Ti7O8N3 (C2/m) / GGA-PBEsol / formation enthalpy: -2.67 eV per atom
triclinic Sc$_{15}$La$_{17}$O$_{48}$ (P$\bar{1}$) / HSE / computed SOC-corrected band gap: 5.74 eV
Cd2Si3Se6S2 (P2) / r²SCAN / theoretical density: 4.15 g/cm3 / energy above the convex hull of competing phases: 38 meV atom⁻¹ / E$_{coh}$ per atom: 3.48 eV per atom
LiNbGa2 (P4/mmm) / r²SCAN / formation enthalpy: -0.34 eV per atom
monoclinic Co$_2$CdBa$_3$O$_6$ (C2), temperature: 500, grain: 50 / r2SCAN+U (remark: without scattering by spins) / lattice thermal conductivity along the most conductive direction at 500 K (BTE, r2SCAN+U): 1.34 W m-1 K-1 / κ$_l$,avg (500 K, isotopically pure, BTE, r²SCAN+U): 1.16 W m-1 K-1 / lattice thermal conductivity along the a axis at 500 K from the Boltzmann transport equation with r2SCAN+U: 1.20 W m-1 K-1 / κ$_{lat}$,b (500 K, BTE, r²SCAN+U): 0.98 W m-1 K-1 / c-axis lattice thermal conductivity at 500 K from the Boltzmann transport equation with r2SCAN+U: 1.31 W m-1 K-1
triclinic PbCa$_2$Ge$_3$O$_9$ (P$\bar{1}$), no spin / r²SCAN / computed lowest direct bandgap: 4.39 eV
orthorhombic Pt$_3$ZnO$_7$ (Pmn2$_1$) / r²SCAN / G: 46.1 GPa / Young modulus: 122 GPa
cubic AlBe$_4$Fe (F$\bar{4}$3m) / phonons alone in r2SCAN, at 300 K / electronic mean free path ℓ at T = 300 K calculated with r²SCAN: 4.8 nm
beta-Nb$_2$CuO$_6$ / r2SCAN+U / net magnetization: 0.00 Bohr magnetons per atom
Ca2Pd2Sn (C2/c) / r²SCAN / G: 25 GPa / Young modulus: 65 GPa
monoclinic Nb$_2$Ta$_2$CaSrO$_{12}$ (P2/c) / r2SCANh / high-frequency dielectric constant: 3.98 / frequency of the lowest Γ-point optical mode: 53 cm-1 / frequency of the highest optical mode at the Γ point (LO–TO splitting included): 923 cm-1
trigonal Al$_7$BN$_8$ (P3m1) / an optimally tuned hybrid (PBE-based) / short-range HFX fraction α$_{SR}$ (tuned): 28.7 % / Wannier spread Ω of the orbital used for tuning: 1.28 Å²
orthorhombic ScCuCsTe$_3$ (Cmcm), (130) surface / r2SCAN+rVV10 / specific surface energy: 0.40 J/m^2
tetragonal Ni$_2$SrAs$_4$ (I4/mmm) / r²SCAN / V/N: 20.4 Å³/atom
Bi4Cu2O9 (P-421c), temperature: 300 / Boltzmann equation in PET-MAD, on a structure that the potential relaxed and DFT didn't / mean lattice thermal conductivity κ$_L$ at 300 K (BTE, machine learning potential): 1.10 W m-1 K-1 / lattice thermal conductivity along the most conductive direction at 300 K from the Boltzmann transport equation with a machine-learned potential: 1.21 W m-1 K-1 / MLIP-BTE phonon thermal conductivity at 300 K, minimised over all directions: 0.88 W m-1 K-1 / ratio of maximum to minimum directional lattice thermal conductivity at 300 K from the Boltzmann transport equation with a machine learning interatomic potential: 1.37 / κ$_L$,avg (300 K, isotopically pure, BTE, MLIP): 1.10 W m-1 K-1 / phonon ⟨Γ/ω⟩ at 300 K (MLIP, BTE): 7.33 %
zincblende ScN / HSE / formation enthalpy: -1.72 eV per atom [experiment: ScN (Fm-3m): formation enthalpy = -75 kcal/mol (298 K)]
hexagonal HfN (P6$_3$/mmc), (20$\bar{2}$1) surface / GGA-PBEsol / specific surface energy: 2.23 J/m^2
orthorhombic TiPbBa$_2$O$_6$ (Amm2) / r²SCAN / formation enthalpy: -2.64 eV per atom
monoclinic BPON$_2$ (Cc) / r2SCAN, static, by perturbation theory / static SHG d$_{max}$ (parallel polarizations): 2.78 pm/V / static powder d$_{eff}$: 1.79 pm/V
Sc2NbC3 (Immm), (001) surface / r²SCAN / work function φ: 4.25 eV
BiGeTe3 (Cmc21), temperature: 900, bands: hse06, carriers: holes, doping: 19 / strained cells' stresses (r2SCAN+rVV10) / longitudinal modulus M passed to AMSET: 40 GPa
Zr3SnO8 (P2) / HSE / formation enthalpy: -3.08 eV per atom
monoclinic Ir$_5$In$_3$S$_{12}$ (C2/c) / r2SCAN+rVV10 / net magnetization: 0.00 Bohr magnetons per atom
monoclinic Ga$_6$Lu$_7$RbSi$_2$O$_{24}$ (C2), (11$\bar{1}$) surface / r²SCAN / specific surface energy: 1.26 J/m^2